According to HSE06, gallium vacancy in the vicinity of the interface between a pseudomorphic Al0.5Ga0.5N layer and GaN(0001) (3.5 Å from interface 2 into the Al0.5Ga0.5N facing the N-polar (000-1) face of GaN, bonded to 4 N) (remark: one site in one model; one charge is only metastable; the defect moves or rebonds away from this site; this method missed its lab check) has a position of the vertical +4 → +3 level above the top of the valence band of GaN of 0.65 eV, a reorganization energy in the final charge state, q = +4 → +3 of 0.77 eV and a ΔQ between the relaxed geometries of charge states +4 and +3 of 1.9 amu^½ Å.
According to HSE06, a near-interface V_Al in a pseudomorphic Al0.25Ga0.75N/GaN(0001) heterostructure (1.0 Å from interface 2 into the Al0.25Ga0.75N facing the N-polar (000-1) face of GaN, bonded to 4 N) (remark: one site in one model; a metastable level; the defect moves or rebonds away from this site; a broken-symmetry spin state; this method missed its lab check; includes rebonding) has a position of the vertical +2 → +1 level above the top of the valence band of GaN of 1.97 eV, a reorganization energy in the final charge state, q = +2 → +1 of 1.03 eV and a ΔQ between the relaxed geometries of charge states +2 and +1 of 12.1 amu^½ Å.
According to HSE06, N substituting for O near the SiO2/GaN interfaces on both polar faces (0.7 Å inside the a-SiO2 layer, measured from interface 1 with the Ga-face (0001) of GaN, site bonded to 2 Ga atoms and 1 Si atoms) (remark: one site in one model; this method missed its lab check) has a position of the vertical 0 → -1 level above the top of the valence band of GaN of 3.01 eV, a reorganization energy in the final charge state, q = 0 → -1 of 1.07 eV, a position of the vertical -1 → 0 level above the top of the valence band of GaN of 0.92 eV, a reorganization energy in the final charge state, q = -1 → 0 of 1.02 eV and a ΔQ between the relaxed geometries of charge states 0 and -1 of 2.7 amu^½ Å.
According to HSE06, V_O near the Al2SiO5/GaN(0001) interface (2.6 Å into amorphous Al2SiO5 from interface 1 (Ga face, (0001), of GaN), site bonded to 2 Si) (remark: one site in one model; a metastable level; includes a wider rearrangement of the stack; not converged with the cell's size; a lower structure may be missing; this method missed its lab check; includes rebonding) has a position of the vertical +1 → +2 level above the top of the valence band of GaN of 0.62 eV, a reorganization energy in the final charge state, q = +1 → +2 of 1.99 eV and a ΔQ between the relaxed geometries of charge states +2 and +1 of 11.0 amu^½ Å.